Neutral V_{Rh} in trigonal Mg3RhPt2 in P-3m1, No. 164 (48-atom cell) was studied in r2SCAN+SOC, where its electronic DOS in a window of about ±0.4 eV centered on the Fermi energy equals 0.243 states/eV per atom. Within DFT-r2SCAN, Ir7NiSn2Ge2 in Cm is found to have an electronic DOS in a window of about ±0.4 eV centered on the Fermi energy of 0.625 states/eV per atom and a ΔE_mix vs. C2/m Ir7NiGe4 and C2/m Ir7NiSn4 of 5.081 meV per atom. Y_{Au} in L10 AuCu in P4/mmm, No. 123 (1 in 16) was studied in DFT-PBEsol, where its electronic DOS in a window of about ±0.4 eV centered on the Fermi energy equals 0.315 states/eV per atom. Within r2SCAN+SOC, Sn_{In} in cubic ZnIn2 in Fm-3m, No. 225 (1 in 16) (remark: doubtful) is found to have an electronic DOS in a window of about ±0.4 eV centered on the Fermi energy of 0.299 states/eV per atom. Within DFT-r2SCAN, cubic Hf12CoPt3 in Fm-3, No. 202 is found to have an electronic DOS in a window of about ±0.4 eV centered on the Fermi energy of 1.059 states/eV per atom and a ΔE_mix vs. Pm-3n Hf3Pt and Pm-3n Hf3Co of 1.492 meV per atom. orthorhombic Ni2Co3Cu3Al8 in Amm2, No. 38 was studied in DFT-r2SCAN, where its electronic DOS in a window of about ±0.4 eV centered on the Fermi energy equals 0.430 states/eV per atom and its ΔE_mix vs. Cmmm NiCu3Al4 and Cmmm NiCo3Al4 equals 7.466 meV per atom. Neutral V_{C} (next to 3 Hf and 3 Ta) in trigonal HfTa3C2As2 in P3m1, No. 156 (32-atom cell) was studied in DFT-PBEsol, where its electronic DOS in a window of about ±0.4 eV centered on the Fermi energy equals 0.333 states/eV per atom. Neutral V_{Sr} in trigonal SrAlSi2 in P-3m1, No. 164 (32-atom cell) was studied in DFT-PBEsol, where its electronic DOS in a window of about ±0.4 eV centered on the Fermi energy equals 0.282 states/eV per atom.